Computed values

δ-AuSn [#194], Be_Au defect, 1-in-16 replacement by HSE06 hybrid DFT => DOS within ~0.4 eV of EF 0.300 states/eV per atom
MgCu3Zn9 [#2], V_Cu^{0} defect (next to 10 Zn), simulation box of 26 atoms by DFT-LDA => DOS within ~0.4 eV of EF 0.252 states/eV per atom
Zr2WSi2 [#127] by HSE06 hybrid DFT => DOS within ~0.4 eV of EF 0.276 states/eV per atom
NiCu2Zn3 [#164], V_Zn^{0} defect (next to 5 Cu and 3 Ni), simulation box of 36 atoms by HSE12s => DOS within ~0.4 eV of EF 0.277 states/eV per atom
K2HfTaO6 [#225], La_K defect, 1-in-8 replacement by r2SCAN+D3(BJ)-ATM => DOS within ~0.4 eV of EF 0.368 states/eV per atom
TaGe2 [#153], Ga_Ge defect, 1-in-18 replacement by HSE06 hybrid DFT => DOS within ~0.4 eV of EF 0.263 states/eV per atom
Zr6MoAg [#12], Pb_Mo defect, 1-in-4 replacement by vdW-DF-cx => DOS within ~0.4 eV of EF 1.085 states/eV per atom
NbSn3S7Se [#156], In_Sn defect (site 3 of 3), 1-in-9 replacement by HSE06+D3(BJ) => DOS within ~0.4 eV of EF 0.257 states/eV per atom
ScTiMn4 [F-43m], neutral Sc vacancy, 24-atom cell by r2SCAN meta-GGA (remark: doubtful) => DOS within ~0.4 eV of EF 0.954 states/eV per atom, spin polarisation of the electronic states near the Fermi level -16.22 %, net magnetic moment of the simulation cell (spin only) 16.61 Bohr magnetons, largest single-site spin moment (m_max) 2.514 Bohr magnetons
SrPdZnGe2 [#119], Pt_Pd defect, 1-in-5 replacement by rVV10 => DOS within ~0.4 eV of EF 0.344 states/eV per atom
CaZnAl [#12] by DFT (PBEsol) => DOS within ~0.4 eV of EF 0.479 states/eV per atom
RuPdNi2B2 [Fmm2] by BEEF-vdW (remark: doubtful: the average over energy may be far from the value at the Fermi level itself, and can even change the other way) => DOS within ~0.4 eV of EF 0.713 states/eV per atom
Ba2AgGa4Ge3 [#115] by r2SCAN+D3(BJ)-ATM => DOS within ~0.4 eV of EF 0.321 states/eV per atom
PdAg5 [#65], Ni_Pd defect, 1-in-6 replacement by r2SCAN+rVV10 => DOS within ~0.4 eV of EF 0.298 states/eV per atom
Mg2Au3Cu [Cmmm] by MS-B86bl (remark: doubtful) => DOS within ~0.4 eV of EF 0.265 states/eV per atom
Zr4RuRh [#123] by DFT (PBEsol) => DOS within ~0.4 eV of EF 0.863 states/eV per atom
W5Mo7 [#12], Nb_W defect (next to 6 Mo and 2 W), 1-in-15 replacement by r2SCAN meta-GGA (remark: doubtful) => DOS within ~0.4 eV of EF 0.491 states/eV per atom
Mg9Si5 [#176], As_Si defect (site 1 of 3), 1-in-10 replacement by DFT (PBEsol) => DOS within ~0.4 eV of EF 0.219 states/eV per atom
Ca2IrAgC [P4/mmm], Pt substituting for Ag, 1 in 6 by HSE12 => DOS within ~0.4 eV of EF 0.244 states/eV per atom
Pt4Pd3Sb [#12], Pb_Sb defect, 1-in-4 replacement by DFT (PBEsol) (remark: doubtful: the k-mesh, or the interpolation on it, may be too coarse) => DOS within ~0.4 eV of EF 1.019 states/eV per atom
Ba2AgZn3In4 [#115], H_i^{0} defect, simulation box of 30 atoms by HSE06 hybrid DFT => DOS within ~0.4 eV of EF 0.422 states/eV per atom
alpha-NbPd3 by r2SCAN+D3(BJ) => DOS within ~0.4 eV of EF 0.467 states/eV per atom
AgTeF6 [#225], F_i^{0} defect, simulation box of 32 atoms by HISS => DOS within ~0.4 eV of EF 0.299 states/eV per atom
InSb-IV [Cmcm] by vdW-DF-cx => DOS within ~0.4 eV of EF 0.349 states/eV per atom